Simulation summary

r2SCAN predicts that SrMgAuAg (space group R3m) has a room-temperature resistivity of 10 μΩ cm.

optB88-vdW gives Li2Ge4Sb5As (space group Cm) a density of states within about 0.4 eV of the Fermi energy of 0.160 states/eV per atom.

PBEsol gives Ga$_5$AlP$_6$ (space group Pmm2) (remark: without LO-TO splitting) a highest optical phonon frequency at Γ of 440 cm-1.

r2SCAN gives Ni2BiPO7 (space group Cm) (on the lattice of Ni2VPO7) a highest spin magnetic moment among all atomic sites of 1.676 Bohr magnetons.

AM05 predicts that HgMg$_3$STe$_3$ (space group Amm2) (remark: doubtful: it includes the strain energy of another functional's geometry) has a formation energy from the elements of -0.7 eV atom⁻¹.

PBEsol gives Sc2AlN3 (space group C2/m) (+2.25% shear strain between [010] and [100]) a softest optical mode frequency at q = 0 (negative if unstable) of 140.7 cm-1.

SevenNet-0 (machine-learned potential) gives CrPt$_2$Ni$_2$ (space group C2/m) (remark: not the ground state) a volume per atom of 13 Å3/atom.

PBE0 gives ZrPtPb (space group F$\bar{4}$3m) (at the lattice parameters of ZrPtSn) a calculated min. direct gap of 2.737 eV.

PBEsol gives Tl$_2$Li$_3$I$_5$ (space group C2/m) a directional harmonic mean hole mass ⟨1/m$_h$*⟩⁻¹ of 0.589 m0, a Hill shear modulus of 7.16 GPa, a VRH-averaged elastic modulus E of 18.85 GPa, an ω$_{max}$(Γ) of the simulation cell of 315.8 cm-1, a Hill-averaged Poisson ratio of 0.315 and a polycrystalline longitudinal elastic wave velocity v$_l$ of 2.210 km s⁻¹.

r2SCAN predicts that Zn$_2$Cd$_4$SeTe$_5$ (space group P3m1) (ε$_{biax}$ = +3% in the (0001) plane) (remark: without LO-TO splitting) has a highest optical phonon frequency at Γ of 214 cm-1.

HSE06 predicts that BaCaAu$_2$Bi$_2$ (space group P$\bar{3}$m1) (at the lattice parameters of BaCaAu$_2$Sb$_2$) has a calculated energy gap of 0.0 eV.

HSEsol+SOC predicts that HfTaNbCu (space group F$\bar{4}$3m) has a calculated energy gap of 0.0 eV.

PBEsol gives ZrMoN$_2$ (space group P$\bar{6}$m2) a density of states within about 0.2 eV of the Fermi energy of 0.542 states/eV per atom, a Fermi-surface average of v$_F$ of 2.620 10⁵ m/s, a Hill shear modulus of 136.2 GPa, a VRH-averaged elastic modulus E of 355.4 GPa, an elastic constant C$_{11}$ of 488.0 GPa and an elastic constant C$_{12}$ of 200.2 GPa.

vdW-DF2 predicts that BaSrAsI (space group R3m) (+1.6% biaxial strain parallel to (11$\bar{2}$0), zero out-of-plane strain) has a calculated energy gap of 1.4 eV.

PBEsol predicts that Sn$_2$GeSi$_9$ (space group P3m1) (under uniaxial strain of -1.2% in the [0001] direction) has a density of states within about 0.4 eV of the Fermi energy of 0.126 states/eV per atom, a strain energy per atom of 1.543 meV atom⁻¹ and a uniaxial normal stress (compression negative) of -1.935 GPa.

optB88-vdW gives CaMgGe$_3$ (space group Pmn2$_1$) a density of states within about 0.2 eV of the Fermi energy of 0.161 states/eV per atom.

PET-OMat-S (machine-learned potential) gives K$_3$Na$_6$As$_2$P (space group Immm) (ε$_{biax}$ = -1.5% in the (010) plane) (remark: without LO-TO splitting) a highest optical phonon frequency at Γ of 200 cm-1.

PBEsol+SOC gives HfNb$_2$V$_3$N$_6$ (space group P312) a net magnetization of 0.0 Bohr magnetons per atom.

PBEsol predicts that In$_2$Al$_3$P$_4$Sb (space group R3m) has a volume per atom of 24 Å3/atom.

SevenNet-l3i5 (machine-learned potential) gives WC-type NbN a softest optical mode frequency at q = 0 (negative if unstable) of 434.0 cm-1.

PET-OMat-S (machine-learned potential) gives Zr$_8$Si$_3$Ge (space group P422) a volume per atom of 20 Å3/atom.

PBEsol predicts that Mg$_3$BN$_3$ (space group P4/mmm) (remark: without LO-TO splitting) has a highest optical phonon frequency at Γ of 1740 cm-1.

SCAN gives Fe$_3$Zn (space group P4/mmm) a density of states within about 0.2 eV of the Fermi energy of 0.544 states/eV per atom, a Fermi-surface average of v$_F$ of 4.624 10⁵ m/s, a spin polarization P close to the Fermi level of -43.39 % and a highest spin magnetic moment among all atomic sites of 2.844 Bohr magnetons.

PBEsol gives WPdPt (space group Cmcm) a density of states within about 0.2 eV of the Fermi energy of 0.615 states/eV per atom, a Hill shear modulus of 123.3 GPa, a VRH-averaged elastic modulus E of 325.3 GPa, a Hill-averaged Poisson ratio of 0.318, a polycrystalline longitudinal elastic wave velocity v$_l$ of 5.045 km s⁻¹ and a transverse wave speed c$_T$ in a polycrystalline solid of 2.604 km s⁻¹.